DFT results

At the rev-vdW-DF2 level, the band of the Si-O stretch of OH bonded to Hf and Si (one mode per cell) at the reacting site after the step O-HfCl3* + glycol → O-HfCl2(OCH2CH2OH)* + HCl (earlier: HfCl4 binds at O-H and loses Cl as HCl) on α-cristobalite SiO2(101) with 4.9 single silanols per nm² (1.6 nm² cell) (remark: such values missed their lab check in r2SCAN+rVV10; the product may have lower forms) shows a harmonic vibrational frequency of 795 cm⁻¹.